First-principles data

Q: What does HSE give for the (001) face of Ag2In [Pnma] (13.2 Å slab) (remark: doubtful)?
A: The workfunction is 4.12 eV.

Q: What does r²SCAN give for Cl_Se in stannite copper cadmium germanium selenide (substituted fraction x = 1/16)?
A: The lattice parameter along the a axis is 5.762 Å, the c-axis lattice parameter is 11.22 Å, the ⟨d⟩ from the doped site to its 4 NNs is 2.621 Å and the change in cell volume per atom is 0.865 %.

Q: What does EAM (force field) give for Ag2Cu3 [R-3m]?
A: The V/N is 14.1 A^3/atom.

Task: estimate the r²SCAN result for the (100) face of stannite CuZn2InS4 [I-42m] (13.6 Å slab).
Answer: ionization potential (IP) 5.24 eV

Q: What does HSE give for the (11-20) face of BeZn2SeTe2 [P3m1] (4.1 Å slab)?
A: The surface energy is 0.22 J/m².

Task: estimate the LDA result for strontium dialuminate [C2/c] (remark: doubtful: it includes the strain energy of another functional's geometry).
Answer: E_form -3.42 eV atom⁻¹

Task: estimate the HSE12s result for ruthenium monoboride [P6_3/mmc].
Answer: calculated band gap 0.00 eV

Q: What does HISS give for Pb_Sn in a sheet of HfSnPtSe6 (substituted fraction x = 1/4)?
A: The ionization potential (IP) is 6.61 eV.

Q: What does GGA-PBEsol give for Rh_Ir in ErIr2Si2 [I4/mmm] (Rh doping level: 10%) (remark: doubtful: the cells may be in different spin or electronic states, so their differences needn't come from the stated change)?
A: The DOS near E_F (about ±0.4 eV) is 1.084 states/eV per atom, the degree of spin polarisation around E_F is -71.54 %, the total spin moment m_s of the cell is 12.73 μB and the maximum site-projected spin moment is 2.566 μB.

Task: estimate the HISS result for a (11-20)-oriented film of YTlGeBr6 (approximately 14 Å thick, indexed in the unit cell of the ordered structure).
Answer: electron affinity χ 2.83 eV

Q: What does GGA-PBEsol give for a (010)-oriented film of Sc3As2S (around 8 angstroms thick, outermost scandium swapped out for gallium)?
A: The DOS near E_F (about ±0.2 eV) is 0.291 states/eV per atom.

Q: What does SevenNet-l3i5 (machine-learned potential) give for the (11-20) surface of Ba2SeTe [R-3m] (19.0 Å film)?
A: The surface energy is 0.47 J/m².

Task: estimate the MS-PBEl result for the (0001) face of Pd3In [P6_3/mmc] (20.4 Å slab).
Answer: workfunction 4.72 eV

Task: estimate the GGA-PBEsol result for Fe2Sn3Pb [Fmm2] (remark: doubtful).
Answer: alloy formation enthalpy from the I4/mcm parent compounds FeSn2 and FePb2 25.28 meV atom⁻¹

Q: What does HSE give for V_Te^{×} (site 2 of 6) in MgCd2Zn3Te6 [Pm] (24-atom simulation cell)?
A: The average outward relaxation of the first-neighbor shell around the defect is -0.180 Å and the largest displacement of a host atom is 1.834 Å.

Task: estimate the r²SCAN result for Pt8PdAl2 [C2/m].
Answer: V/N 14.9 A^3/atom

Task: estimate the r²SCAN result for V_Ti^{×} in Ti2FeRh5B2 [P4/mbm] (40-atom simulation cell).
Answer: maximum site-projected spin moment 3.452 μB

Q: What does r²SCAN give for Hf substituting for Sc in NaScP2S6 [Fdd2] (1 in 4)?
A: The energy of substitution is 1.93 eV.

Q: What does r²SCAN give for Sb_Sc^{×} (next to 6 Sb) in Sc3Sb2S [P-3m1] (24-atom simulation cell)?
A: The DOS near E_F (about ±0.4 eV) is 0.331 states/eV per atom.

Task: estimate the HSE result for CaMg2V2O8 [R3m].
Answer: median energy of optical excitations 9.081 eV

Task: estimate the r²SCAN+D3(BJ) result for Zn_Nb in 1T-niobium disulfide (Zn doping level: 11.1%).
Answer: DOS near E_F (about ±0.4 eV) 0.423 states/eV per atom

Task: estimate the PBEsol+DMFT result for Al_Ga (next to 4 Au and 8 Rh) in MnRh4AuGa2 [P4/mmm] (substituted fraction x = 1/8).
Answer: largest persistent d-electron local moment in the paramagnet 3.393 μB and largest instantaneous d-shell magnetic moment 3.604 μB

Task: estimate the r²SCAN result for the (110) surface of TiCo2Al3 [P4/mmm] (7.9 Å film).
Answer: surface energy 2.03 J/m²

Q: What does GGA-PBEsol give for BeTe [F-43m]?
A: The V/N is 22.0 A^3/atom.

Q: What does HSE give for Ni substituting for Zn (site 4 of 7) in MgZn7O8 [R3m] (1 in 21)?
A: The calculated largest energy gap near the Fermi level is 1.971 eV, the calculated HOMO-LUMO gap is 1.971 eV, the total spin moment m_s of the cell is 2 μB and the maximum site-projected spin moment is 1.736 μB.

Task: estimate the SevenNet-0+D3(BJ) (machine-learned potential) result for Hg5SeTe4 [Cm].
Answer: G_VRH 5.81 GPa, Young's modulus (Voigt–Reuss–Hill average) 16.64 GPa, ν_VRH 0.431, isotropic aggregate V_P 2.486 km s⁻¹, transverse acoustic velocity v_T in polycrystalline form 0.866 km s⁻¹ and θ_D from the mean sound velocity 90.38 K

Q: What does TASK give for Pb substituting for Sb (next to 1 Au, 2 Pd and 1 Sb) in Pd3AuSb8 [R-3] (1 in 16)?
A: The DOS near E_F (about ±0.4 eV) is 0.303 states/eV per atom.

Q: What does optPBE-vdW give for the (11-20) face of CsY2TlSe4 [P-6m2] (6.2 Å slab) (remark: doubtful: it includes the strain energy of another functional's geometry)?
A: The surface energy is 0.65 J/m².

Q: What does optPBE-vdW give for RhAu4 [I4/m]?
A: The DOS near E_F (about ±0.2 eV) is 0.657 states/eV per atom.

Q: What does HSE12s give for Ga3AlN3As [Pm]?
A: The DOS near E_F (about ±0.4 eV) is 0.028 states/eV per atom.

Task: estimate the GGA-PBEsol result for v_C^{×} in Ti2VCN2 [I4/mmm] (30-atom simulation cell).
Answer: DOS near E_F (about ±0.4 eV) 0.442 states/eV per atom

Task: estimate the HSE result for a neutral Pt-on-Cu antisite (site 1 of 3) in Pt5Cu3 [P1] (24-atom cell).
Answer: DOS near E_F (about ±0.4 eV) 0.619 states/eV per atom